formula, space group, theory, transverse sound velocity vt of the polycrystalline aggregate [km s⁻¹], elastic-constant Debye temperature TD [K]
Hg₃STeSe, "P2₁, no. 4", Stillinger-Weber (force field), 1.506, 164.4
Zn₂Cd₂SeS₃, "P1, no. 1", DFT-PBEsol, 2.115, 253.0
La₂CuAgPt₄Zn₄, "P2/m, no. 10", SevenNet-0 (machine-learned potential), 1.752, 223.0
Sc₂InYN₄, "C2/m, no. 12", DFT-PBEsol, 4.558, 651.2
ordered AlP₀.₈As₀.₂, "I4̄m2, no. 119", DFT-PBEsol, 4.097, 492.8
La₃Au₃Sb₂AsH₃, "R3, no. 146", DFT-PBEsol, 2.181, 268.7
Hf2VC, P63/mmc, DFT-PBEsol, 2.156, 289.2
Mg2BC2, I4/mmm, rev-vdW-DF2, 4.400, 649.2
CoNi₅Al₂, "I4/mmm, no. 139", MEAM (force field), 3.580, 527.2
ordered Mg₀.₅Hg₀.₅Te, "P4̄m2, no. 115", DFT-r2SCAN, 1.540, 158.0
ZnCo₂In, "P4/mmm, no. 123", DFT-HSE06, 3.123, 438.1
SrCaSc2P2O2, Pm, SG4, 2.080, 249.9